Simulation summary

Ba1 Ni2 S2 in I4/mmm
functional: r²SCAN
mass per unit volume: 5.87 g/cc
formation energy with respect to competing phases: 150 meV per atom
E_coh per atom: 4.49 eV atom⁻¹
density of states at the Fermi level: 0.32 per eV per atom

Mn3SbN in P-4m2
functional: r²SCAN
mass per unit volume: 6.70 g/cc
E_coh per atom: 3.76 eV atom⁻¹
density of states at the Fermi level: 0.15 per eV per atom